Q: What does HSE06 on r2SCAN+rVV10 geometries give for P21/c-phase Hf0.25Zr0.75O2 with an uncompensated oxygen-vacancy concentration of 1.56% of oxygen sites (zero pressure, one Zr24Hf8O63 SQS) (remark: not checked against measurements)?
A: The ΔE_HOMO relative to the polar Pca2_1 phase, aligned at the anions is -0.06 eV and the conduction-band offset relative to the polar Pca21 phase (anion-aligned) is -0.16 eV.